1. SiSe (Cmc21), temperature: 750: Boltzmann equation in r²SCAN+rVV10 isotropic average of the lattice thermal conductivity tensor at 750 K (Boltzmann transport, r2SCAN meta-GGA) 3.61 W/m-K, r2SCAN BTE phonon thermal conductivity κ<sub>ph</sub> in the direction of poorest heat conduction at 750 K 0.50 W/m-K, r2SCAN Boltzmann-transport lattice thermal conductivity anisotropy (highest/lowest direction) at 750 K 11.40, average relative linewidth ⟨Γ/ω⟩ at 750 K from the r2SCAN phonon Boltzmann equation 4.19 %, Wigner coherence term as a fraction of the total lattice thermal conductivity at 750 K (r2SCAN, Boltzmann transport) 2.90 %